{"formula": "KSrSCl", "sg": "R3m", "xc": "LDA", "hole conductivity effective mass (directional harmonic mean) [m_0]": 1.404}
{"formula": "Li3H3I2ClBr3", "sg": "Cm", "xc": "PBEsol", "remark": "doubtful", "hole conductivity effective mass (directional harmonic mean) [m_0]": 2.542}
{"formula": "Li2Tl2STeSe2", "sg": "P1", "xc": "PBEsol", "hole conductivity effective mass (directional harmonic mean) [m_0]": 0.296, "G_VRH [GPa]": 11.85, "Young's modulus E in the Hill approximation [GPa]": 31.41, "max. Γ phonon freq. (computed cell) [cm-1]": 377.4, "alloy formation enthalpy from the C2 parent compounds Li2Tl2STe3 and Li2Tl2SSe3 [meV atom⁻¹]": 2.507, "ν (Hill average)": 0.325}
{"formula": "PdLaAs", "sg": "F-43m", "xc": "r2SCAN", "hole conductivity effective mass (directional harmonic mean) [m_0]": 0.181}
{"formula": "Zn3Se2Te", "sg": "I-4m2", "xc": "PBEsol", "hole conductivity effective mass (directional harmonic mean) [m_0]": 0.198, "G_VRH [GPa]": 26.48, "Young's modulus E in the Hill approximation [GPa]": 69.16, "c11 [GPa]": 102.7, "c12 [GPa]": 28.59}
{"formula": "SnPbSe4O12", "sg": "P-1", "xc": "PBEsol", "hole conductivity effective mass (directional harmonic mean) [m_0]": 2.506, "max. Γ phonon freq. (computed cell) [cm-1]": 837.3, "alloy formation enthalpy from the P21/c parent compounds SnSe2O6 and PbSe2O6 [meV atom⁻¹]": 0.593}
{"formula": "GaIrHfMg", "sg": "F-43m", "xc": "rSCAN", "hole conductivity effective mass (directional harmonic mean) [m_0]": 0.537}
{"formula": "In5AlAs3P3", "sg": "P3m1", "xc": "LDA", "remark": "doubtful: the gap is so narrow that the bands may be inverted", "hole conductivity effective mass (directional harmonic mean) [m_0]": 0.053}
{"formula": "HfGeSi2O8", "sg": "Immm", "xc": "PBEsol", "hole conductivity effective mass (directional harmonic mean) [m_0]": 1.534, "G_VRH [GPa]": 135.8, "Young's modulus E in the Hill approximation [GPa]": 345.2, "ν (Hill average)": 0.271, "polycrystalline P-wave velocity [km/s]": 8.231}
{"formula": "AsInO3", "sg": "Pna21", "xc": "r2SCAN", "remark": "doubtful", "hole conductivity effective mass (directional harmonic mean) [m_0]": 1.708}
{"formula": "Na2LaBiS4", "sg": "P2/m", "xc": "PBEsol", "hole conductivity effective mass (directional harmonic mean) [m_0]": 0.545, "G_VRH [GPa]": 24.75, "Young's modulus E in the Hill approximation [GPa]": 62.12, "ν (Hill average)": 0.255, "polycrystalline P-wave velocity [km/s]": 4.094}
{"formula": "SnCaPb2Te4", "sg": "P2/m", "xc": "HLE17", "remark": "doubtful", "hole conductivity effective mass (directional harmonic mean) [m_0]": 0.133}
{"formula": "AuSrSi2P3", "sg": "P21/m", "xc": "optB88-vdW", "hole conductivity effective mass (directional harmonic mean) [m_0]": 0.399}
{"formula": "FrTl2NbSeS3", "sg": "Cm", "xc": "PBEsol", "hole conductivity effective mass (directional harmonic mean) [m_0]": 0.580, "G_VRH [GPa]": 6.89, "Young's modulus E in the Hill approximation [GPa]": 17.48, "max. Γ phonon freq. (computed cell) [cm-1]": 430.3, "alloy formation enthalpy from the I-42m parent compounds FrTl2NbS4 and FrTl2NbSe4 [meV atom⁻¹]": -8.172, "ν (Hill average)": 0.268}
{"formula": "CaBaSbBr", "sg": "R-3m", "xc": "PBEsol", "remark": "doubtful", "hole conductivity effective mass (directional harmonic mean) [m_0]": 2.344}
{"formula": "YAgSe2", "sg": "P3m1", "xc": "TASK", "hole conductivity effective mass (directional harmonic mean) [m_0]": 0.839}
{"formula": "Al3LuO6", "sg": "R3", "xc": "r2SCAN", "remark": "doubtful", "hole conductivity effective mass (directional harmonic mean) [m_0]": 2.457}
{"formula": "LiCa2AgBr6", "sg": "R3", "xc": "r2SCAN", "remark": "doubtful", "hole conductivity effective mass (directional harmonic mean) [m_0]": 3.053}
{"formula": "Al2GaB2N5", "sg": "R3m", "xc": "PBEsol", "hole conductivity effective mass (directional harmonic mean) [m_0]": 0.785, "G_VRH [GPa]": 117.5, "Young's modulus E in the Hill approximation [GPa]": 302.2, "c11 [GPa]": 371.6, "c12 [GPa]": 189.0}
{"formula": "In2GaAl2As5", "sg": "R3m", "xc": "r2SCAN", "hole conductivity effective mass (directional harmonic mean) [m_0]": 0.143}
{"formula": "scandium(III) telluride", "sg": "P21/m", "xc": "SCAN", "hole conductivity effective mass (directional harmonic mean) [m_0]": 0.240}
{"formula": "CdLiKTe2", "sg": "P3m1", "xc": "TM", "hole conductivity effective mass (directional harmonic mean) [m_0]": 0.454}
{"formula": "PbMnSr2Te4", "sg": "P2/m", "xc": "r2SCAN", "remark": "doubtful", "hole conductivity effective mass (directional harmonic mean) [m_0]": 0.406}
{"formula": "TiAgNaRb2S4", "sg": "C222", "xc": "PBEsol", "hole conductivity effective mass (directional harmonic mean) [m_0]": 1.092, "G_VRH [GPa]": 9.84, "Young's modulus E in the Hill approximation [GPa]": 25.54, "ν (Hill average)": 0.298, "polycrystalline P-wave velocity [km/s]": 3.269}
{"formula": "BaAs", "sg": "P-6m2", "xc": "MVS", "remark": "doubtful", "hole conductivity effective mass (directional harmonic mean) [m_0]": 0.960}
{"formula": "Na3SH", "sg": "Pm-3m", "xc": "PBEsol", "hole conductivity effective mass (directional harmonic mean) [m_0]": 1.363, "G_VRH [GPa]": 23.72, "Young's modulus E in the Hill approximation [GPa]": 56.58, "c11 [GPa]": 67.52, "c12 [GPa]": 12.31}
{"formula": "InAgFr2Cl6", "sg": "Fm-3m", "xc": "HLE16", "remark": "doubtful", "hole conductivity effective mass (directional harmonic mean) [m_0]": 0.942}
{"formula": "BiLaO2S", "sg": "I4mm", "xc": "LDA", "remark": "doubtful", "hole conductivity effective mass (directional harmonic mean) [m_0]": 1.566}
{"formula": "aluminum niobate", "sg": "Pnc2", "xc": "PBEsol", "remark": "doubtful", "hole conductivity effective mass (directional harmonic mean) [m_0]": 1.960}
{"formula": "BaLi4N2", "sg": "I41/amd", "xc": "r2SCAN", "hole conductivity effective mass (directional harmonic mean) [m_0]": 2.068}
{"formula": "MgSrBaAs2", "sg": "Cmc21", "xc": "r2SCAN", "hole conductivity effective mass (directional harmonic mean) [m_0]": 0.492}
{"formula": "PbNaCsF6", "sg": "P312", "xc": "optB88-vdW", "remark": "doubtful", "hole conductivity effective mass (directional harmonic mean) [m_0]": 6.355}